First-principles data

When substitutional O on one Sc site 4.8 Å below the Sc-terminated ScSi(010) surface (axes c < a < b, O relaxes off the site) is calculated with rev-vdW-DF2, the vertical position of O above the clean surface's outermost atoms is -4.07 Å, the shift of O from its lattice site is 2.22 Å, the d_min(O–Si) is 1.91 Å, the d_min(O–Sc) is 2.09 Å, the Bader charge of the oxygen atom is -1.43 e and the max. host atom displacement is 0.41 Å.
When B segregant at the coincidence interface between Cu(111) and β-Si₃N₄(0001) (one solute atom per 0.50 nm², matched at 9:1 surface cells, rotated by 0°, Si3N4 strained by -0.3% and -0.3%) is calculated with r2SCAN (remark: not checked against measurements; an idealized interface, with no sites tried inside the Si3N4; the fracture surfaces are metastable; may not be fully relaxed; the conductor would break within itself first; includes a transfer of charge that parted faces wouldn't have), the bulk-to-free-surface segregation energy of an interstitial solute, bulk Cu to Si₃N₄ fracture surface (negative ⇒ segregation favoured) is -2.70 eV.